Simulation summary

r²SCAN predicts that a free-standing 0.64 nm thick (100) film of TiN (Fm-3m) (3 atomic layers, with 5.6 O atoms/nm² adsorbed in an ordered layer on the top face) (remark: not checked against measurements; partly reconstructed from the ideal cut) has an adsorption energy per O atom relative to ½ O2 (negative = bound, no ZPE) of -2.81 eV.

PBEsol on rescaled r²SCAN geometries predicts that a free-standing (111) nanofilm (thickness 0.69 nm) of cubic Al (Fm-3m) (3 atomic layers, with 7.3 O atoms/nm² adsorbed in an ordered layer on the top face) (remark: not checked against measurements) has an adsorption energy per O atom relative to ½ O2 (negative = bound, no ZPE) of -4.70 eV.

r²SCAN gives a free-standing 0.7 nm thick (110) film of Ta (Im-3m) (3 atomic layers, with 6.5 O atoms/nm² adsorbed in an ordered layer on the top face) (remark: not checked against measurements) an adsorption energy per O atom relative to ½ O2 (negative = bound, no ZPE) of -5.12 eV.

PBEsol on rescaled r²SCAN geometries predicts that a free-standing (100) nanofilm (thickness 1.1 nm) of cubic CoSi (P2_13) (20 atomic layers, both faces Co/Si-terminated and cut 0.87 Å above the next Co/Si layer, with 5.2 O atoms/nm² adsorbed in an ordered layer on the top face) (remark: not checked against measurements) has an adsorption energy per O atom relative to ½ O2 (negative = bound, no ZPE) of -2.72 eV.